Compound, Space group, Method, Remark, E − E(I-42m ordering) [meV per atom]
Cu2ZnSnS4, C2, DFT (LDA), -, -2.623
Cu2InAlSe4, "Aem2, no. 39", WC, doubtful: it includes the strain energy of another functional's geometry, 30.45
NaLi2AgI4, "Aem2, no. 39", DFT (LDA), doubtful: it includes the strain energy of another functional's geometry, -0.707
NaHg2GaS4, "P1, no. 1", DFT-r2SCAN, doubtful: it includes the strain energy of another functional's geometry, 25.40
Cu2ZnZrSe4, "C2, no. 5", DFT-r2SCAN, -, -1.288
AgHg2InSe4, P1, DFT-HSE06, doubtful: it includes the strain energy of another functional's geometry, 7.011
SrPbSn2O6, P42/mcm, DFT-HSE06, -, 1.563
Cu2GaAlS4, "P1, no. 1", DFT-HSE06, -, 43.58
Rb2CsNbO4, "I-4, no. 82", DFT-HSE06, doubtful: it includes the strain energy of another functional's geometry, 15.29
Cu2CdSiTe4, "C2, no. 5", DFT (LDA), doubtful: it includes the strain energy of another functional's geometry, 16.50
BeHgGe2As4, P1, DFT (LDA), doubtful: it includes the strain energy of another functional's geometry, 10.46
Mg2AuInS4, "Amm2, no. 38", DFT-HSE06, doubtful: it includes the strain energy of another functional's geometry, 58.72